{"compound": "tetragonal Ti₄N₃", "space_group": "#139", "system": "at a pressure of 7.5 GPa", "method": "SevenNet-0 (machine-learned potential)", "volume [Å³ per atom]": 10.6}